When diffusion of the pair of substitutional Mo and a vacancy on Al sites along the Σ5 (210)[001] symmetric tilt grain boundary in L12 Al3Sc is calculated with r2SCAN (remark: not checked against measurements), the energy of the defect at the boundary minus that of the same defect in bulk Al3Sc is -1.35 eV. We ran PBEsol on diffusion of the interstitial N along the coincidence interface of Al3Sc(111) with Ta-terminated WC-type TaN(0001) (surface cell ratio 1:4, misorientation 0°, ε1 = -1.6% and ε2 = -1.6% in TaN) (remark: the same calculation in r2SCAN missed its lab check; an idealized interface) and found that its energy of the defect at the boundary minus that of the same defect in bulk Al3Sc is -0.52 eV.